At the r²SCAN level, the Mn2Li2GeO5 (001) surface (P2_1, no. 4) shows a surface energy of 0.95 J/m2.
According to r2SCAN+rVV10, BaGa4C5 (Cmcm) has a net magnetic moment of 0.00 μB/atom.
At the r2SCAN+rVV10 level, the nickel gold sulfide NiAu4S3 (C2, no. 5) shows a net magnetic moment of 0.00 μB/atom.
At the r²SCAN level, LaLuMn4Ge4 (P4/mmm) shows a net magnetic moment of 0.00 μB/atom.
According to r²SCAN, the magnesium cadmium zinc oxide MgCdZnO3 (P3m1, no. 156) has a formation energy of -1.88 eV/atom.
According to the RPA on the bulk modulus (on r2SCAN's orbitals), TaNbC2 (R-3m) has a bulk modulus by the RPA of 322 GPa.
At the r2SCAN+rVV10 level, the vanadium phosphide V2P3 (Cmcm, no. 63) shows a net magnetic moment of 0.00 μB/atom.
At the r²SCAN level, the indium germanide InGe (P-1, no. 2) shows a volume of 25.5 Å³/atom.
At the r²SCAN level, Fe3Co4Al intermetallic (R-3m, no. 166) shows a formation energy of -0.31 eV/atom.
According to r2SCAN+rVV10, ZrC2O6 (P2_1/c, no. 14) has a volume of 12.4 Å³/atom.
At the r²SCAN level, WMo2N6 (R-3m) shows a volume of 9.5 Å³/atom.
At the r²SCAN level, NdFeSi (P4/nmm) shows a volume of 19.7 Å³/atom.
At the r2SCAN+rVV10 level, the vanadium gold beryllium antimonide VAu5BeSb3 (Pm, no. 6) shows a net magnetic moment of 0.00 μB/atom.
At the r²SCAN level, the manganese gold silicide MnAuSi2 (Pmma, no. 51) shows a net magnetic moment of 0.00 μB/atom.
According to r2SCAN+U, Cu2Au2TiO4 (P42/n) has a calculated band gap of 0.90 eV.
According to r²SCAN, Ni2AlZr2N5 (R3m) has a volume of 11.6 Å³/atom.